{"compound": "rhombohedral InLuS2", "space_group": "#166", "method": "r2SCAN+rVV10", "magnetic moment [μB/atom]": 0.00}
{"compound": "orthorhombic BS", "space_group": "#58", "method": "r2SCAN+rVV10", "magnetic moment [μB/atom]": 0.00}
{"compound": "hexagonal Bi2Tl", "space_group": "#191", "method": "r2SCAN", "magnetic moment [μB/atom]": 0.00}
{"compound": "NbSbS2", "space_group": "P-6m2", "method": "LDA", "magnetic moment [μB/atom]": 0.00}
{"compound": "monoclinic S8Ti2W", "space_group": "#6", "method": "rev-vdW-DF2", "magnetic moment [μB/atom]": 0.00}
{"compound": "monoclinic Cl2OTa", "space_group": "#12", "method": "r2SCAN+rVV10", "magnetic moment [μB/atom]": 0.00}
{"compound": "rhombohedral KO2Tl", "space_group": "#166", "method": "r2SCAN+rVV10", "magnetic moment [μB/atom]": 0.00}
{"compound": "monoclinic BCLa", "space_group": "#12", "method": "r2SCAN+rVV10", "magnetic moment [μB/atom]": 0.00}
{"compound": "Sm2SiO4Te", "space_group": "P21/c", "method": "r2SCAN", "remark": "4f moments left out", "magnetic moment [μB/atom]": 0.00}
{"compound": "tetragonal AsBiCaMg", "space_group": "#139", "method": "r2SCAN+rVV10", "magnetic moment [μB/atom]": 0.00}
{"compound": "Chevrel phase LiMo6Se8", "space_group": "#148", "method": "r2SCAN", "remark": "the magnetic order is undecided", "magnetic moment [μB/atom]": 0.04}
{"compound": "orthorhombic AlGe3Sr4", "space_group": "#25", "method": "r2SCAN", "magnetic moment [μB/atom]": 0.00}
{"compound": "tetragonal AuO2Sr", "space_group": "#123", "method": "r2SCAN+rVV10", "magnetic moment [μB/atom]": 0.00}
{"compound": "anti-Ruddlesden-Popper Ba4OSb2", "space_group": "#139", "method": "r2SCAN", "magnetic moment [μB/atom]": 0.00}
{"compound": "tetragonal GaLiSe2", "space_group": "#140", "method": "HSE06+D3", "magnetic moment [μB/atom]": 0.00}
{"compound": "monoclinic MoO6RbTa", "space_group": "#9", "method": "r2SCAN", "magnetic moment [μB/atom]": 0.00}